Simulation summary

Crystal; Symmetry; System; Method; Remark; Result; experimental value
WNbCo6; P-6m2; -; WC; -; near-Fermi-level density of states (DOS, window half-width ≈ 0.2 eV) 0.944 states/eV per atom; -
tetragonal CdHgS4Sn; I-4; -; PET-OMat-S (machine-learned potential); without LO-TO splitting; highest Γ-point phonon frequency 325 1/cm; -
rhombohedral AuNi; R-3m; -2% biaxial strain in the (0001) plane; EAM (force field); -; atomic volume 14.0 Å³/atom; -
InGaSe3; R32; on the lattice of InGaS3; r2SCAN; -; "polycrystalline shear modulus in the Voigt-Reuss-Hill approximation 27.81 GPa; E_VRH 78.19 GPa; elastic constant C11 188.4 GPa; elastic constant C12 130.2 GPa; elastic constant C13 109.2 GPa"; -
monoclinic BiInSb2Te6; Cm; +1% uniaxial strain along [010]; PBE+D3(BJ); -; "E_strain 0.439 meV/atom; applied uniaxial stress (σ > 0 for tension) 0.466 GPa"; -
tetragonal ordered Hf0.375Ti0.625N; P4mm; -; SevenNet-l3i5 (machine-learned potential); without LO-TO splitting; highest Γ-point phonon frequency 567 1/cm; -
trigonal Hf3Nb2Se8Te2; P3m1; -; PBE+D3(BJ); -; "density 7.582 g/cm³; mean distance to the closest neighbouring atom 2.665 Å; unit cell dimension a 3.626 Å; cell length c 30.94 Å; average nearest-neighbor distance at the 6-coordinate Nb site 2.630 Å"; -
cubic perovskite AlO3Y; -; -; MACE-MPA-0+D3(BJ) (machine-learned potential); -; frequency of the lowest Γ-point optical mode (negative values denote imaginary frequencies) 54.46 1/cm; -
monoclinic K2Mn2O13Ta4; C2/m; -; r2SCAN; -; magnetic moment 0.48 Bohr magnetons per atom; -
tetragonal Cr2O4Zn; I4_1/amd; +1.5% biaxial strain in the (001) plane; LDA; -; magnetic moment 0.00 Bohr magnetons per atom; -
TiGeSiO6; P2; -; HSE06; -; theoretical smallest direct gap 6.145 eV; -
trigonal MgN2Si; P3m1; -; RPBE; -; atomic volume 11.3 Å³/atom; -
Si3Ge5; P-43m; -; PBE; -; formation energy 0.02 eV/atom; -
S; P3221; -; SevenNet-0 (machine-learned potential); doubtful: it relaxed to a cell whose proportions differ from the given one's by over 8%; "polycrystalline shear modulus in the Voigt-Reuss-Hill approximation 1.65 GPa; E_VRH 4.34 GPa; elastic constant C11 4.01 GPa; elastic constant C12 1.95 GPa; elastic constant C13 0.86 GPa; elastic constant C33 29.77 GPa"; "S (Fddd): Young's modulus = 19.4 GPa; S (amorphous, glassy): shear modulus = 2.1 GPa (273 K)"
monoclinic ordered Hf0.5Zr0.5NbO4; Pm; +1.5% uniaxial strain along [001], other dimensions held; PBEsol; -; "E_strain 1.678 meV/atom; applied uniaxial stress (σ > 0 for tension) 3.789 GPa"; -
rhombohedral ordered ScIn0.5Ga0.5Se3; R3; -2% biaxial strain in the (0001) plane; PBEsol; -; strain along the (0001) plane normal 2.107 %; -